Simulation summary

- RhZnGa [#12]: r²SCAN worst-axis resistivity scaling figure of merit ρ$_{0}$ × λ 17.1 ×10⁻¹⁶ Ω m²
- YFeIrGe2 [I-4m2]: r²SCAN worst-axis resistivity scaling figure of merit ρ$_{0}$ × λ 27.1 ×10⁻¹⁶ Ω m²
- YCuZnSi$_{2}$ [#119]: r²SCAN worst-axis resistivity scaling figure of merit ρ$_{0}$ × λ 22.8 ×10⁻¹⁶ Ω m²
- W$_{2}$MoNiB$_{3}$ [#63]: r²SCAN worst-axis resistivity scaling figure of merit ρ$_{0}$ × λ 16.1 ×10⁻¹⁶ Ω m²